At the PET-OMat-S (machine-learned potential) level, Ag2SiS3 [Cmc21] shows a lowest zone-center optical phonon frequency (negative if imaginary) of 31.68 cm⁻¹.
According to r²SCAN, trigonal lanthanum yttriate [P-3m1] (uniaxially strained by -1% along [0001]) (remark: without LO-TO splitting) has a highest optical phonon frequency at Γ of 555 cm⁻¹.
According to PBEsol+U, orthorhombic CuSrBaLiO4 [Pmmm] (remark: doubtful: the gap is so narrow that the bands may be inverted) has a hole eff. mass (directional harmonic avg.) of 1.028 m₀.
According to PBEsol+DMFT, monoclinic SnMn2Se4 [P2/m] has a maximum PM-phase persistent d-shell moment of 4.801 Bohr magnetons and a maximum equal-time d-shell moment of 4.822 Bohr magnetons.
According to PBEsol, tetragonal CuRuLa2C [P4/mmm] has a bulk modulus of 99 GPa.
At the rMS-RPBEl level, hexagonal RhSrP [P-6m2] (remark: doubtful) shows an average band velocity magnitude at EF of 3.578 10⁵ m/s.
At the PBEsol level, rhombohedral CsBrF2 [R-3m] shows a mean atomic volume of 30.7 Å^3/atom.
At the vdW-DF-cx level, CsMg4PAs2 [P4/mmm] shows a heat of formation of -0.73 eV atom⁻¹.
At the r²SCAN level, TaNbMo8 [Cmmm] (+1% biaxial strain in the (001) plane) shows a unit-cell parameter a of 4.536 angstrom, a b of 16.10 angstrom, a unit-cell parameter c of 4.447 angstrom, a volumetric mass density of 10.65 g cm⁻³, an average distance from each atom to its closest neighbor of 2.720 angstrom and a d_min(Nb–first shell) of 2.781 angstrom.
According to r2SCAN+D3(BJ)-ATM, CaO2 [Pna21] (-3% biaxial strain in the (001) plane, other dimensions held) (remark: without LO-TO splitting) has a highest optical phonon frequency at Γ of 919 cm⁻¹.
According to r²SCAN, monoclinic BaAs3 [C2/m] has a density of electronic states g(E) within roughly 0.2 eV on either side of the Fermi level of 0.054 states/eV per atom.
At the r2SCAN+D3(BJ) level, trigonal elemental selenium (biaxially strained by +1.5% in the (0001) plane) shows a lowest zone-center optical phonon frequency (negative if imaginary) of 102.7 cm⁻¹, a lattice thermal conductivity at 300 K, averaged over x, y and z of 1.749 W/m·K, a phonon thermal conductivity perpendicular to the c-axis at 300 K of 0.636 W/m·K, a lattice contribution to the c-axis thermal conductivity at 300 K of 3.974 W/m·K and a mean phonon thermal conductivity κph at 300 K, excluding phonon-isotope scattering of 1.776 W/m·K. Experiment gives unstrained Se (P3121) a thermal conductivity of 0.0137 W/(cm K) (in the basal plane, 273.2 K) and a thermal conductivity of 4.5 W/(m K) (along c, 300 K). Experiment gives unstrained Se (hexagonal, P3121) a thermal conductivity of 2.04 W/(m K) (298 K).
At the PET-OMat-S (machine-learned potential) level, AgInSn2 [P4/mmm] (+4.5% shear strain between [100] and [001]) shows a total energy per atom referenced to zero strain of 3.300 meV per atom and a shearing stress of 0.895 GPa.
According to PBEsol, Cd2Zn3Se5 [I-4m2] has a mean atomic volume of 24.5 Å^3/atom.
At the r²SCAN level, monoclinic Ga3Mg6Si2Ge [C2] shows a lowest zone-center optical phonon frequency (negative if imaginary) of 83.16 cm⁻¹.
At the PBEsol level, monoclinic AgYCa2Se4 [P2/m] shows an effective mass of electrons of 0.41 m₀.
At the rSCAN level, Al2BP3 [P3m1] (+1% uniaxial strain along [0001]) shows a total energy per atom referenced to zero strain of 1.201 meV per atom and a uniaxial stress (tension positive) of 2.228 GPa.
At the PET-MAD-S 1.6 (machine-learned potential) level, rhombohedral Ga2InB2P5 [R3m] shows a Voigt–Reuss–Hill shear modulus of 59.67 GPa, a Young's modulus E in the Hill approximation of 148.1 GPa, a second-order elastic constant C11 of 163.5 GPa, a second-order elastic constant C12 of 50.15 GPa, a second-order elastic constant C13 of 50.16 GPa and a second-order elastic constant C33 of 239.9 GPa.
At the PBEsol level, orthorhombic ordered In0.8Ga0.2Sb [Imm2] (biaxially strained by +2.4% in the (001) plane, cell otherwise fixed) shows a lowest zone-center optical phonon frequency (negative if imaginary) of 37.18 cm⁻¹.
According to SevenNet-l3i5 (machine-learned potential), monoclinic ordered GeS0.5Te0.5 [Cm] (biaxially strained by +0.5% in the (100) plane) (remark: doubtful: it relaxed to a cell whose proportions differ from the given one's by over 8%) has a total energy per atom referenced to zero strain of 0.238 meV per atom and a mean in-plane stress σ∥ (positive = tensile) of 0.319 GPa.
According to r²SCAN, monoclinic VTiN2 [C2/m] has a unit-cell parameter a of 5.110 angstrom, a b of 2.952 angstrom, a unit-cell parameter c of 5.085 angstrom, a volumetric mass density of 5.829 g cm⁻³, an average distance from each atom to its closest neighbor of 2.079 angstrom and a V–neighbour distance averaged over the 6 closest atoms of 2.077 angstrom.
According to PET-OMAD-S (machine-learned potential), NbTi5C6 [P-3m1] has a mean atomic volume of 10.1 Å^3/atom.
At the SOGGA level, ZrPtGa [P63/mmc] (+1.5% uniaxial strain along [11-20]) (remark: without LO-TO splitting) shows a highest optical phonon frequency at Γ of 269 cm⁻¹.
At the SOGGA level, monoclinic NiCuGe3O8 [Cm] shows a mean atomic volume of 10.2 Å^3/atom.
According to MS-B86bl, orthorhombic Al2BaTe4 [Cccm] has a theoretical minimum vertical band gap of 2.115 eV.
At the r²SCAN level, tetragonal AgAuSc2 [P4/mmm] shows a mean atomic volume of 19.6 Å^3/atom.
At the SevenNet-0 (machine-learned potential) level, orthorhombic TaPSe [Immm] shows a mean atomic volume of 18.0 Å^3/atom.
According to PET-OMat-S (machine-learned potential), tetragonal SnHgN2 [I-42d] has a mean atomic volume of 16.7 Å^3/atom.
At the PET-OMat-S (machine-learned potential) level, tetragonal Ga4As2BiP [I-4] (biaxially strained by -0.8% in the (110) plane) shows a lowest zone-center optical phonon frequency (negative if imaginary) of 61.40 cm⁻¹.
According to HSE06, orthorhombic InSc2Zn [Pmmm] has a heat of formation of -0.47 eV atom⁻¹.
At the PBEsol level, orthorhombic CN [Pnnm] (biaxially strained by +0.5% in the (010) plane) shows a lowest zone-center optical phonon frequency (negative if imaginary) of 278.4 cm⁻¹, a lattice thermal conductivity at 300 K, averaged over x, y and z of 464.4 W/m·K and a mean phonon thermal conductivity κph at 300 K, excluding phonon-isotope scattering of 474.2 W/m·K.
According to rev-vdW-DF2, triclinic H2ScBr5 [P1] (remark: doubtful: it includes the strain energy of another functional's geometry) has a heat of formation of -1.13 eV atom⁻¹.